First-principles data

Task: estimate the LAK ΔSCF on r2SCAN geometries result for amorphous InGaO_x (In/Ga = 1/5) (pristine, quenched model 5) (remark: such values missed their lab check; a learned potential made the glass).
Answer: Δ[E_B(O 1s) − E_B(In 3d)] (mean binding energies, relative to crystalline In2O3) 0.44 eV and shift of the average ΔBE (O 1s − Ga 2p) from its value in crystalline β-Ga2O3 -0.13 eV

Q: What does r2SCAN ΔSCF give for amorphous InZnO_x (In/Zn = 1/1) (pristine, quenched model 5) (remark: such values missed their lab check; a learned potential made the glass)?
A: The Δ[E_B(O 1s) − E_B(In 3d)] (mean binding energies, relative to crystalline In2O3) is -0.02 eV and the Δ[E_B(O 1s) − E_B(Zn 2p)] (mean binding energies, relative to crystalline ZnO) is -0.55 eV.

Q: What does LAK ΔSCF on r2SCAN geometries give for a-In–Ga–Zn–O with cation ratio In:Ga:Zn = 3:2:1 (pristine, quenched model 3) (remark: such values missed their lab check; a learned potential made the glass)?
A: The Δ[E_B(O 1s) − E_B(In 3d)] (mean binding energies, relative to crystalline In2O3) is 0.10 eV, the shift of the average ΔBE (O 1s − Ga 2p) from its value in crystalline β-Ga2O3 is -0.35 eV and the Δ[E_B(O 1s) − E_B(Zn 2p)] (mean binding energies, relative to crystalline ZnO) is -0.28 eV.

Q: What does HSE06 ΔSCF on r2SCAN geometries give for amorphous In-Ga-Zn oxide (In:Ga:Zn = 2:3:1) (defect-free, quenched sample 4) (remark: such values missed their lab check; a learned potential made the glass)?
A: The Δ[E_B(O 1s) − E_B(In 3d)] (mean binding energies, relative to crystalline In2O3) is 0.09 eV, the shift of the average ΔBE (O 1s − Ga 2p) from its value in crystalline β-Ga2O3 is -0.19 eV and the Δ[E_B(O 1s) − E_B(Zn 2p)] (mean binding energies, relative to crystalline ZnO) is -0.11 eV.

Q: What does HSE06 ΔSCF on r2SCAN geometries give for a-In–Ga–Zn–O with cation ratio In:Ga:Zn = 1:4:1 (pristine, quenched model 8) (remark: such values missed their lab check; a learned potential made the glass)?
A: The Δ[E_B(O 1s) − E_B(In 3d)] (mean binding energies, relative to crystalline In2O3) is 0.22 eV, the shift of the average ΔBE (O 1s − Ga 2p) from its value in crystalline β-Ga2O3 is -0.18 eV and the Δ[E_B(O 1s) − E_B(Zn 2p)] (mean binding energies, relative to crystalline ZnO) is -0.10 eV.

Task: estimate the LAK ΔSCF on r2SCAN geometries result for a-In–Ga–Zn–O with cation ratio In:Ga:Zn = 5:1:6 (pristine, quenched model 7) (remark: such values missed their lab check; a learned potential made the glass).
Answer: Δ[E_B(O 1s) − E_B(In 3d)] (mean binding energies, relative to crystalline In2O3) -0.10 eV, shift of the average ΔBE (O 1s − Ga 2p) from its value in crystalline β-Ga2O3 -0.40 eV and Δ[E_B(O 1s) − E_B(Zn 2p)] (mean binding energies, relative to crystalline ZnO) -0.45 eV